Formula; Functional; Remark; Free energy of adsorption with harmonic vibrational contributions at 200 °C and 10 Pa [eV]; Free energy of adsorption with harmonic vibrational contributions at 300 °C and 10 Pa [eV]; Free energy of adsorption with harmonic vibrational contributions at 400 °C and 10 Pa [eV]
CH₄ on Mo(321); optB88-vdW//rev-vdW-DF2; the same calculation in rev-vdW-DF2 missed its lab check on binding energies; 0.68; 0.87; 1.05